Simulation summary

r²SCAN+rVV10 gives C15H11Cl2NO2 [P-1] an electron density of states mass of 4.2 m_e, an effective density of conduction states at 300 K of 2.1e+20 per cm³, a distance to the next conduction band of 0.02 eV, a hole mass of 3.2 m_e, a hole density of states mass of 5.5 m_e and an effective density of valence states at 300 K of 3.3e+20 per cm³. r²SCAN+rVV10 predicts that the sodium lithium barium bromide NaLiBa2Br6 [P2_1/c] has an electron density of states mass of 0.34 m_e, an effective density of conduction states at 300 K of 5e+18 per cm³, a distance to the next conduction band of 0.27 eV, a hole mass of 2.2 m_e, a hole density of states mass of 2.2 m_e and an effective density of valence states at 300 K of 8.4e+19 per cm³.